Simulation summary

| formula | symmetry | system | theory | result |
|---|---|---|---|---|
| β-PtO₂ | Pnnm | -2.4% (001) biaxial strain | r²SCAN | strain energy per atom 17.02 meV atom⁻¹; mean biaxial stress (tension positive) -10.56 GPa |
| Ge₄SSe₂Te | Pm | under uniaxial strain of +0.75% in the [100] direction | r²SCAN+rVV10 | strain energy per atom 0.061 meV atom⁻¹; uniaxial stress (+ tensile, − compressive) 0.180 GPa |
| KLaSn₂O₆ | P4/mmm | uniaxial [001] strain of +2%, laterally clamped | CHGNet 0.3.0+D3(BJ) (machine-learned potential) | strain energy per atom 4.055 meV atom⁻¹; uniaxial stress (+ tensile, − compressive) 4.638 GPa |
| In₂PAs | Pmn2₁ | strained +0.75% in shear between [010] and [001] | PET-OMAD-S (machine-learned potential) | strain energy per atom 0.127 meV atom⁻¹; stress in shear 0.189 GPa |
| PbSnSeTe | P4/mmm | +3% (001) biaxial strain | PBEsol | strain energy per atom 20.38 meV atom⁻¹; mean biaxial stress (tension positive) 3.376 GPa |
| RhCu₂Al₆ | C2/m | under uniaxial strain of +1% in the [100] direction | PET-OMat-S (machine-learned potential) | strain energy per atom 0.607 meV atom⁻¹; uniaxial stress (+ tensile, − compressive) 1.173 GPa |
| HfVO₄ | Cmmm | under uniaxial strain of -1.5% in the [001] direction | PET-OMat-S (machine-learned potential) | strain energy per atom 2.619 meV atom⁻¹; uniaxial stress (+ tensile, − compressive) -4.912 GPa |
| W2MoSi6 | C222 | +2.25% shear strain between [100] and [001] | PET-OMAD-S (machine-learned potential) | strain energy per atom 2.590 meV atom⁻¹; stress in shear 2.821 GPa |